Calculated properties

- M'-YTaO4, Pc starting geometry: DFT (r2SCAN) energy difference ΔE with respect to the P2/c phase 0.00 meV atom⁻¹
- hexagonal tin germanide (SnGe) (P6_3mc): LAK (remark: doubtful: it includes the strain energy of another functional's geometry) energy difference ΔE with respect to the P2/c phase -382.1 meV atom⁻¹